When Ta(Cu) Σ3 (112)/[1$\bar{1}$0] symmetric tilt grain boundary, bcc Ta host with Cu at the boundary (replacing Ta at the most compressed boundary site, coverage of one solute atom per 0.80 nm²) is calculated with r2SCAN meta-GGA (remark: this method missed its lab check), the E$_{seg}$ relative to a substitutional site in bulk Ta (negative if bound) is -0.07 eV.